Calculations on orthorhombic Cu$_2$SiSeS$_2$ (space group Cmc2$_1$, No. 36) with HSE06+D3 yield a calculated band gap E$_g$ of 2.32 eV.

Calculations on monoclinic Li$_4$Ca$_3$Ge$_2$N$_6$ (space group C2/m, No. 12) with DD-r²SCANH with spin-orbit coupling yield a calculated band gap E$_g$ of 4.56 eV.

With HSE06, we obtain for monoclinic Rb$_2$Ta$_2$WTeO$_{12}$ (space group C2/m, No. 12) a calculated band gap E$_g$ of 4.64 eV.

Experimentally, SiSe2 (phase not stated) has a band gap of 2.4 eV. With HSE06, we obtain for orthorhombic silicon(IV) selenide a calculated band gap E$_g$ of 2.63 eV.

With r2SCAN, we obtain for Li5CuSi3O9 (space group P21) a calculated band gap E$_g$ of 2.46 eV.

With HSE06, we obtain for PaScRa2O6 (space group Fm-3m) a calculated band gap E$_g$ of 5.34 eV.

With r²SCAN0, we obtain for triclinic BeAl$_{15}$Hf$_7$AsO$_{40}$ (space group P1, No. 1) a calculated band gap E$_g$ of 7.15 eV.

With HSE06, we obtain for triclinic Mg$_8$Zn$_8$Sn$_8$Ge$_8$AsN$_{31}$ (space group P1, No. 1) a calculated band gap E$_g$ of 2.05 eV.

With HSE06, we obtain for RbCuSc2Zr2F16 (space group P-1) a calculated band gap E$_g$ of 4.03 eV.

With HSE06, we obtain for Bi2AsS2 (space group C2/m) a calculated band gap E$_g$ of 0.63 eV.

With HSE06, we obtain for RhV4S8 (space group P-1) a calculated band gap E$_g$ of 0.90 eV.

Calculations on MgAlF5 (space group C2/c) with HSE06 yield a calculated band gap E$_g$ of 9.38 eV.

With r2SCAN, we obtain for hexagonal Ho$_6$MnBi$_2$ (space group P$\bar{6}$2m, No. 189) (remark: 4f levels left out) a calculated band gap E$_g$ of 0.00 eV.

With HSEsol, we obtain for triclinic Ca$_6$La$_5$InGa$_{18}$O$_6$S$_{36}$ (space group P1, No. 1) a calculated band gap E$_g$ of 2.42 eV.

In the lab, Gd2S3 (phase not stated) shows a band gap of 2.55 eV. With HSE06, we obtain for alpha-gadolinium(III) sulfide a calculated band gap E$_g$ of 1.52 eV.

With an optimally tuned hybrid with spin-orbit coupling, we obtain for Li4CuGa2SbS8 (space group P-42m) a calculated band gap E$_g$ of 2.47 eV.